1. Al₃Hf₃C₅ [P6₃/mmc], cell and coordinates from the r²SCAN meta-GGA: DFT-PBEsol resistivity–mean free path product for transport along a, constant-λ approximation 22.0 ×10⁻¹⁶ Ω m², c-axis ρ₀λ figure of merit in the constant-mean-free-path approximation 1110 ×10⁻¹⁶ Ω m², resistivity × mean free path (constant MFP, based on direction-averaged conductivity) 32.7 ×10⁻¹⁶ Ω m²
2. Lu2Mo2C3 [C2/m], r2SCAN structure, axes b < c < a: LAK resistivity × mean free path (constant MFP, based on direction-averaged conductivity) 25.6 ×10⁻¹⁶ Ω m²